Simulation summary

1. KBiS2 [P-3m1], (10-10) surface, 10.5 Å film: HSE06 avg. NN distance rNN 2.799 angstrom, height difference between the highest and lowest nuclei in the film 8.826 angstrom, shortest interatomic contact 2.592 angstrom
2. C1 Ga1 V2 (11-20) surface [P63/mmc, #194], d_slab = 4.4 Å: r2SCAN avg. NN distance rNN 2.098 angstrom, height difference between the highest and lowest nuclei in the film 2.932 angstrom, shortest interatomic contact 1.930 angstrom